Simulation summary

Calculations on an In atom (neighbours O at 2.03, 2.08, 2.09, 2.25 and 2.49 Å; nearest metal Ga at 3.23 Å; 4.23 Å from the defect) at an O vacancy (charge +1; the missing O was bonded to 1 In, 2 Ga and 1 Zn; nearest metals Ga at 1.8 Å, Zn at 2.1 Å, In at 2.3 Å, Ga at 2.3 Å and Ga at 3.4 Å) in amorphous InGaZnO4 with r²SCAN (remark: not checked against measurements; a learned potential made the glass; it may ionize in a larger cell; this method's Ga and In couplings were 30 to 70% too small in two measured radicals; the isotropic part lacks core polarization; this form is never the stable one in HSE06) yield an A<sub>iso</sub>(¹¹⁵In) of 274 MHz, a principal ¹¹⁵In hyperfine coupling constant of least magnitude of 270 MHz, a principal ¹¹⁵In hyperfine coupling constant of intermediate magnitude of 270 MHz and a ¹¹⁵In HFCC (largest-magnitude principal component) of 281 MHz.